First-principles data

Task: estimate the r²SCAN shifted to the HSE06 gap result for LiP (P21/c).
Answer: static index of refraction (electronic only) 3.00, electronic dielectric constant 9.02, optical constant n at 589 nm 3.61, long-wavelength Δn 0.163, birefringence at 589 nm 0.466 and direct absorption edge (α = 1 μm⁻¹) 1.89 eV

Q: What does r2SCAN give for Cu6Au3Ga (P2_1/m)?
A: The 3d orbital population per Cu atom (occupied states) is 9.8, the band center ε_3d − E_F of occupied Cu states is -2.90 eV, the 5d orbital population per Au atom (occupied states) is 9.7, the band center ε_5d − E_F of occupied Au states is -4.95 eV, the 4s orbital population per Ga atom (occupied states) is 1.3 and the band center ε_4s − E_F of occupied Ga states is -7.00 eV.

Task: estimate the r²SCAN+U result for TlCuZrF7 (Cmcm).
Answer: cell volume per atom 14.7 A^3/atom

Q: What does r2SCAN give for LiCu6Al6 (Immm)?
A: The electric field gradient V_zz at Li is 0.01 ×10²¹ V/m².

Task: estimate the r2SCAN result for Hf2TiInC (P4/mmm).
Answer: formation energy from the elements -0.59 eV per atom

Q: What does r2SCAN give for Hf2Pd9Pt (P4/mmm)?
A: The average interband ε₂ between 800 and 2500 nm is 32.

Q: What does r²SCAN+rVV10 give for CsPrCdSe3 (Cmcm)?
A: The nearest-neighbour bond length d(Cd–Se) is 2.61 Å, the nearest-neighbour bond length d(Pr–Se) is 3.00 Å and the nearest-neighbour bond length d(Cs–Se) is 3.60 Å.

Task: estimate the r2SCAN result for La2NiPtN (P4/mmm).
Answer: ⟨q_Bader⟩(La) 1.58 e, ⟨q_Bader⟩(Ni) 0.03 e, ⟨q_Bader⟩(Pt) -1.61 e and ⟨q_Bader⟩(N) -1.57 e

Q: What does r²SCAN+rVV10 give for Zr3TiS8 (R-3m)?
A: The splitting of the top two valence bands is 0.00 eV.

Task: estimate the r2SCAN result for NbGaGe (Cmcm).
Answer: Bader volume averaged over Nb sites 15.2 Å^3, Bader volume averaged over Ga sites 15.9 Å^3 and Bader volume averaged over Ge sites 17.8 Å^3

Q: What does r²SCAN+rVV10 give for K4La3PuS8 (R-3m)?
A: The theoretical band gap with SOC is 0.83 eV.

Q: What does r²SCAN+SOC give for MgCd3Cl8 (R-3m)?
A: The spin splitting of the valence band is 0.00 meV, the linear-in-k valence-band spin-splitting parameter is 0.00 eV Å, the conduction-electron spin splitting is 0.00 meV and the coefficient α of the linear-in-k spin splitting in the conduction band is 0.00 eV Å.

Q: What does r2SCAN give for TbCoSi2 (Cmcm)?
A: The Tb 5d contribution to N(E_F) in states per eV per Tb atom is 0.48, the Co 3d contribution to N(E_F) in states per eV per Co atom is 0.69 and the Si 3p contribution to N(E_F) in states per eV per Si atom is 0.20.

Q: What does r2SCAN give for TiP2O7 (P2_1)?
A: The ⟨q_Bader⟩(Ti) is 2.48 e, the ⟨q_Bader⟩(P) is 3.90 e and the ⟨q_Bader⟩(O) is -1.47 e.

Q: What does r2SCAN give for MgPt2Al9 (I4_1/amd)?
A: The ⟨q_Bader⟩(Mg) is 1.47 e, the ⟨q_Bader⟩(Pt) is -4.59 e and the ⟨q_Bader⟩(Al) is 0.86 e.

Q: What does r2SCAN give for CoNb4C2S4 (P2/m)?
A: The shear modulus of elasticity is 87.4 GPa, the modulus of elasticity in tension is 215 GPa, the Poisson's coefficient ν is 0.23, the theoretical density is 6.00 g/cm^3, the B is 128 GPa and the Ranganathan–Ostoja-Starzewski anisotropy index is 0.36.

Task: estimate the r2SCAN result for ScPd6Si4 (P-6m2).
Answer: Bader volume averaged over Sc sites 11.5 Å^3, Bader volume averaged over Pd sites 17.1 Å^3 and Bader volume averaged over Si sites 12.5 Å^3

Task: estimate the r2SCAN result for BaYPt2Zn2 (P-3m1).
Answer: electric field gradient V_zz at Zn 8.00 ×10²¹ V/m², (V_xx − V_yy)/V_zz at the Zn site 0.00, Zn quadrupolar coupling constant C_Q (absolute value) 23.6 MHz and highest Zn NQR frequency 7.08 MHz

Q: What does r2SCAN give for Sc2ZrIn3 (P4/mmm) (remark: metallic, and in good metals electrons carry most of the heat)?
A: The ratio of bulk modulus to shear modulus is 1.75, the longitudinal elastic wave velocity (v_l) is 4.66 km s⁻¹, the v_t is 2.65 km s⁻¹, the average sound speed v_avg is 2.95 km s⁻¹, the Debye temp. is 313 K and the minimum lattice contribution to the thermal conductivity is 0.70 W m-1 K-1.

Task: estimate the r²SCAN+U shifted to the HSE06 gap result for CuFe(PO4)2 (P2_1/m).
Answer: theoretical energy difference ΔE (absorption onset minus band gap) 0.00 eV, direct absorption edge (α = 10 μm⁻¹) 1.67 eV, α at 589 nm (direct transitions only) 9.3 per μm and ideal solar cell efficiency for a 0.5 μm thick absorber with direct absorption only 32.9 %

Task: estimate the r²SCAN+rVV10 result for Tl3MnSb2Se6 (C2/m).
Answer: theoretical band gap with SOC 0.00 eV

Q: What does r2SCAN give for Nb4SnGeB2 (P-6m2)?
A: The ⟨q_Bader⟩(Nb) is 1.18 e, the ⟨q_Bader⟩(Sn) is -0.64 e, the ⟨q_Bader⟩(Ge) is -0.88 e and the ⟨q_Bader⟩(B) is -1.60 e.

Q: What does r²SCAN+U give for CuMgMn3O8 (C2/m)?
A: The cell volume per atom is 11.0 A^3/atom.

Task: estimate the r2SCAN result for PaIrS4 (Cccm).
Answer: 6d orbital population per Pa atom (occupied states) 2.7, 5f orbital population per Pa atom (occupied states) 1.7, centre of gravity of the occupied Pa 5f states with respect to the top of the valence band -1.49 eV, 5d orbital population per Ir atom (occupied states) 7.5, centre of gravity of the occupied Ir 5d states with respect to the top of the valence band -2.93 eV and 3p orbital population per S atom (occupied states) 4.3

Q: What does r2SCAN give for TaTc (Pm-3m)?
A: The 5d orbital population per Ta atom (occupied states) is 3.8, the band center ε_5d − E_F of occupied Ta states is -3.05 eV, the 4d orbital population per Tc atom (occupied states) is 6.2 and the band center ε_4d − E_F of occupied Tc states is -2.79 eV.

Q: What does r2SCAN give for La5Sn11 (Immm)?
A: The 450 nm reflectance is 56 %, the 550 nm reflectance is 56 %, the 633 nm reflectance is 57 % and the 650 nm reflectance is 58 %.

Q: What does r²SCAN+rVV10 shifted to the HSE06 gap give for Cs3Pr2NdSe6 (C2/m) (remark: 4f levels left out)?
A: The direct absorption edge (α = 1 μm⁻¹) is 3.07 eV, the theoretical energy difference ΔE (absorption onset minus band gap) is 0.50 eV, the direct absorption edge (α = 10 μm⁻¹) is 3.20 eV, the α at 589 nm (direct transitions only) is 0.00 per μm and the ideal solar cell efficiency for a 0.5 μm thick absorber with direct absorption only is 3.1 %.

Q: What does r2SCAN give for La2Pd2Cu (Immm)?
A: The cell volume per atom is 22.3 A^3/atom.

Q: What does r2SCAN give for VFe3Rh4 (Pmma)?
A: The 3d orbital population per V atom (occupied states) is 3.7, the band center ε_3d − E_F of occupied V states is -2.42 eV, the 3d orbital population per Fe atom (occupied states) is 6.4, the band center ε_3d − E_F of occupied Fe states is -3.87 eV, the 4d orbital population per Rh atom (occupied states) is 8.4 and the band center ε_4d − E_F of occupied Rh states is -3.30 eV.

Q: What does r2SCAN give for TmAgSn (P63mc)?
A: The Bader volume averaged over Tm sites is 17.1 Å^3, the Bader volume averaged over Ag sites is 23.3 Å^3 and the Bader volume averaged over Sn sites is 28.7 Å^3.

Q: What does r²SCAN+rVV10 give for C18H48Si4Sn (R3)?
A: The effective mass of electrons in the (001) plane is 0.86 m0 and the effective electron mass in the c direction is 1.3 m0.

Task: estimate the r2SCAN result for LaMgZn (Pmma).
Answer: C11 83.5 GPa, C12 27.8 GPa, C13 29.0 GPa, C22 47.4 GPa, C23 23.8 GPa and C33 93.6 GPa